Simulation summary

| crystal | case | theory | remark | result |
|---|---|---|---|---|
| amorphous gallium zinc oxide with an atomic Ga:Zn ratio of 1:2 | Zn atom (bonded to 4 O; to 5 O without the defect; 4.00 Å from the defect) at an O vacancy (charge 0; the missing O was bonded to 4 Zn; nearest metals Zn at 1.5 Å, Zn at 1.6 Å, Zn at 1.9 Å, Zn at 2.2 Å and Zn at 3.1 Å) | LAK on r2SCAN geometries | such values missed their lab check; a learned potential made the glass | ⁶⁷Zn quadrupolar coupling constant C_Q 39.4 MHz |
| amorphous gallium zinc oxide with an atomic Ga:Zn ratio of 1:1 | Zn atom (neighbours O at 1.90, 2.03, 2.04 and 2.05 Å; nearest metal Zn at 2.79 Å; 3.89 Å from the defect) at interstitial H (charge +1; as a hydroxyl; nearest metals Ga at 2.4 Å, Zn at 2.6 Å, Ga at 3.2 Å, Zn at 3.4 Å and Zn at 3.6 Å) | r2SCAN | such values missed their lab check; a learned potential made the glass; includes a lasting rearrangement of the glass; the sign means little, as η is near 1 | ⁶⁷Zn quadrupolar coupling constant C_Q -24.8 MHz; η (EFG) 0.94 |
| amorphous indium zinc oxide with an atomic In:Zn ratio of 2:1 | Zn atom (bonded to 5 O at 1.98 to 2.21 Å), defect-free, quenched sample 3 | LAK on r2SCAN geometries | such values missed their lab check; a learned potential made the glass | ⁶⁷Zn quadrupolar coupling constant C_Q -12.3 MHz |
| In-Ga-Zn oxide (amorphous, 2:1:3 metal atomic ratio) | Zn atom (with a share of the trapped electrons; neighbours O at 1.90 and 2.01 Å; nearest metal In at 2.55 Å; 1.17 Å from the defect) at an O vacancy (charge 0; the missing O was bonded to 1 In and 2 Zn; nearest metals Zn at 1.2 Å, In at 1.8 Å, Zn at 2.5 Å, Zn at 3.3 Å and Zn at 3.3 Å) | LAK on r2SCAN geometries | such values missed their lab check; a learned potential made the glass | ⁶⁷Zn quadrupolar coupling constant C_Q 45.3 MHz; η (EFG) 0.57 |
| amorphous indium zinc oxide with an atomic In:Zn ratio of 1:2 | Zn atom (bonded to 3 O and 1 H; to 4 O without the defect; 1.73 Å from the defect) at an O vacancy holding two H (charge 0; as two H on metals; the missing O was bonded to 2 In and 2 Zn; nearest metals In at 2.1 Å, Zn at 2.2 Å, Zn at 2.4 Å, In at 2.8 Å and Zn at 3.0 Å) | r2SCAN | such values missed their lab check; a learned potential made the glass; includes a lasting rearrangement of the glass | ⁶⁷Zn quadrupolar coupling constant C_Q -15.5 MHz; η (EFG) 0.36 |
| amorphous Ga-Zn oxide (Ga:Zn = 1:5) | Zn atom (bonded to 4 O at 1.92 to 2.02 Å), defect-free, quenched sample 7 | LAK on r2SCAN geometries | such values missed their lab check; a learned potential made the glass | ⁶⁷Zn quadrupolar coupling constant C_Q 26.0 MHz |
| amorphous indium zinc oxide with an atomic In:Zn ratio of 1:3 | Zn atom (bonded to 3 O and 1 H; to 4 O without the defect; 1.65 Å from the defect) at an O vacancy holding one H (charge -1; as H on metal; the missing O was bonded to 1 In and 3 Zn; nearest metals Zn at 1.9 Å, Zn at 2.0 Å, Zn at 2.1 Å, In at 2.2 Å and Zn at 3.1 Å) | r2SCAN | such values missed their lab check; a learned potential made the glass; it may ionize in a larger cell; metals trap two of the electrons, and in HSE06 such forms are almost never as stable as charge +1; the sign means little, as η is near 1 | ⁶⁷Zn quadrupolar coupling constant C_Q -19.7 MHz; η (EFG) 0.98 |